At the r²SCAN+rVV10 level, one Ne atom in amorphous phase of Al<sub>2</sub>O<sub>3</sub> (saddle point at a single cell's diffusion bottleneck, in an Al5O5 ring, centered 1.81 Å from the closest atom of the guest-free glass, closest contact d(Ne–O) = 2.13 Å) (remark: a learned potential made the glass; bonds of the glass change) shows a highest harmonic vibrational wavenumber of the guest in the rigid glass of 480 cm^-1 and a 2nd highest harmonic frequency of the guest (host atoms fixed) of 380 cm^-1.